When the surface reaction cyclo[CH2CH2CH2CH2CH](ads) → cyclo[CH2CH2CH2CHCH](ads) + H(ads) on IrSi(011) (Si termination, b < a < c setting) is calculated with rev-vdW-DF2 (remark: this method missed its lab check), the activation energy from the adsorbed reactant is 0.97 eV.

We ran LAK on r2SCAN geometries on Si3Ge in the P-4m2 structure with 2.08% substitution of Si by C (7.5×10²⁰ cm⁻³) (ordered alloy, periodic array of neutral dopants, site beside 4 Si, at the undoped r2SCAN lattice, site symmetry -42m, no spin-orbit coupling) (remark: not checked against measurements; another form is close in energy, and other methods may prefer it) and found that its free-carrier-to-dopant ratio n_free/N_dop (carriers in host bands) is 0.00.

When a vacancy of O in HfO2 [Pca21] (charge +1, spin 1/2, on the O site with 3 Hf at a mean 2.10 Å, about C1 symmetry, nucleus: O with 4 Hf at 2.12 to 2.29 Å, 2.12 Å from the atom with the most spin) is calculated with r2SCAN on HSE06 geometries (remark: the electron may be partly the host's own; in a test radical the isotropic part was over 25% off the all-electron value), the ¹⁷O Fermi contact term is -13.2 MHz and the oxygen-17 anisotropic hyperfine constant b, defined by A∥ = a + 2b is -2.12 MHz.

We ran RPBE ΔSCF on r2SCAN+rVV10 geometries on a Co atom (bonded to 6 C, and to 2 Al and 2 Ru of the surface) of intact adsorbed CoCp2 on RuAl(110) (clean surface) (coverage 1.00 per nm²) (remark: its lab check passed, but had no case like this; partly dissociated, with a bond stretched by over 18%; its calibration, in a metal, may not carry over; at best metastable, as a reacted form is lower; less sure for a transition metal in a compound) and found that its Co 2p3/2 XPS peak position on a Fermi-referenced binding-energy scale calibrated with one measured line is 778.63 eV.